crystal & space group & system & method & remark & result \\
\hline
bixbyite In$_2$O$_3$ & Ia$\bar{3}$ & v$_\text{In}$–Ga$_\text{In}$ pair, on the In site with 6 O neighbours at a mean 2.19 Å and the In site with 6 O neighbours at a mean 2.19 Å, net spin 0 μB at charge -1 and 1 μB at charge -2, in a metastable form at charge -1 & r²SCAN & a lower electronic state was found; one charge is never the lowest (negative U); one vibration describes it poorly; from an extrapolated curve; such values missed their lab check & dimensionless Huang–Rhys coupling constant S for the defect relaxing in charge state -2 from its charge -1 geometry 110 \\
wurtzite ZnO & P6$_3$mc & Te$_\text{O}$, net spin 0 μB at charge +2 and 1 μB at charge +1 & HSE06 & a lower electronic state was found; one vibration describes it poorly; such values missed their lab check & dimensionless Huang–Rhys coupling constant S for the defect relaxing in charge state +2 from its charge +1 geometry 35; effective phonon frequency ħΩ for charge state +2 in the +2/+1 configuration coordinate diagram 35 meV; effective phonon frequency ħΩ for charge state +1 in the +2/+1 configuration coordinate diagram 28 meV \\
hexagonal La2O3 & P-3m1 & C on La's site, net spin 1 μB at charge 0 and 0 μB at charge -1, in a metastable form at charge 0 & HISS & it has rearranged away from the named sites; one charge is never the lowest (negative U); one vibration describes it poorly; such values missed their lab check & dimensionless Huang–Rhys coupling constant S for the defect relaxing in charge state 0 from its charge -1 geometry 59; effective phonon frequency ħΩ for charge state 0 in the 0/-1 configuration coordinate diagram 33 meV; dimensionless Huang–Rhys coupling constant S for the defect relaxing in charge state -1 from its charge 0 geometry 42; effective phonon frequency ħΩ for charge state -1 in the 0/-1 configuration coordinate diagram 47 meV \\
α-quartz SiO$_2$ & P3$_2$21 & Zr$_\text{Si}$–Ge$_\text{Si}$ pair, net spin 0 μB at charge 0 and 1 μB at charge -1 & HISS & the same atoms are lower as another defect; the pair isn't bound at some charges; one vibration describes it poorly; from an extrapolated curve; such values missed their lab check & dimensionless Huang–Rhys coupling constant S for the defect relaxing in charge state -1 from its charge 0 geometry 140 \\
wurtzite GaN & P63mc & F on N's site next to interstitial H, net spin 0 μB at charge +3 and 1 μB at charge +2 & HISS & one charge is never the lowest (negative U); the pair isn't bound at some charges; one vibration describes it poorly; from an extrapolated curve; such values missed their lab check & dimensionless Huang–Rhys coupling constant S for the defect relaxing in charge state +2 from its charge +3 geometry 29 \\
monoclinic HfO$_2$ & P2$_1$/c & Ni$_\text{i}$, net spin 1 μB at charge +1 and 0 μB at charge 0 & DD-r2SCAN & a lower electronic state was found; one vibration describes it poorly; such values missed their lab check & dimensionless Huang–Rhys coupling constant S for the defect relaxing in charge state +1 from its charge 0 geometry 79; effective phonon frequency ħΩ for charge state +1 in the +1/0 configuration coordinate diagram 21 meV; dimensionless Huang–Rhys coupling constant S for the defect relaxing in charge state 0 from its charge +1 geometry 79; effective phonon frequency ħΩ for charge state 0 in the +1/0 configuration coordinate diagram 23 meV \\
alpha-Al$_2$O$_3$ & R$\bar{3}$c & H$_\text{i}$–Zn$_\text{Al}$ pair, net spin 0 μB at charge 0 and 1 μB at charge -1, in a metastable form at charge 0 & DD-r2SCAN & one charge is never the lowest (negative U); one vibration describes it poorly; from an extrapolated curve; such values missed their lab check & dimensionless Huang–Rhys coupling constant S for the defect relaxing in charge state -1 from its charge 0 geometry 69 \\
c-Si & - & Cl$_\text{i}$–Sn$_\text{Si}$ pair, net spin 0 μB at charge +1 and 1 μB at charge 0 & HISS & the pair isn't bound at some charges; one vibration describes it poorly; from an extrapolated curve; such values missed their lab check & dimensionless Huang–Rhys coupling constant S for the defect relaxing in charge state 0 from its charge +1 geometry 13 \\
β-Ga2O3 & C2/m & K on Ga's site, on the Ga site with 6 O neighbours at a mean 2.00 Å, net spin 0 μB at charge 0 and 1 μB at charge -1 & DD-r2SCAN & a lower electronic state was found; one charge is never the lowest (negative U); one vibration describes it poorly; such values missed their lab check & dimensionless Huang–Rhys coupling constant S for the defect relaxing in charge state 0 from its charge -1 geometry 38; effective phonon frequency ħΩ for charge state 0 in the 0/-1 configuration coordinate diagram 79 meV; effective phonon frequency ħΩ for charge state -1 in the 0/-1 configuration coordinate diagram 36 meV \\
monoclinic ZrO$_2$ & - & Se$_\text{O}$, on the O site with 4 Zr neighbours at a mean 2.21 Å, net spin 0 μB at charge +6 and 1 μB at charge +5, in a metastable form at charge +6 & r²SCAN & it has rearranged away from the named sites; one charge is never the lowest (negative U); an unsure charge correction; one vibration describes it poorly; from an extrapolated curve; such values missed their lab check & dimensionless Huang–Rhys coupling constant S for the defect relaxing in charge state +6 from its charge +5 geometry 66 \\
4H-SiC & - & H$_\text{i}$–As$_\text{Si}$ pair, on the hexagonal site of Si, net spin 0 μB at charge +2 and 1 μB at charge +1, in a metastable form at charge +1 & DD-r2SCAN & one charge is never the lowest (negative U); the pair isn't bound at some charges; one vibration describes it poorly; from an extrapolated curve; such values missed their lab check & dimensionless Huang–Rhys coupling constant S for the defect relaxing in charge state +1 from its charge +2 geometry 19 \\